{"compound": "NH₂ adsorbed on the Ru (101̄1) facet", "method": "rev-vdW-DF2", "net atoms-in-molecules (AIM) charge of the adsorbate [e]": -0.31, "work function change upon adsorption at one adsorbate per 0.93 nm² [eV]": -0.46, "highest harmonic vibrational frequency of the adsorbate [cm^-1]": 3446}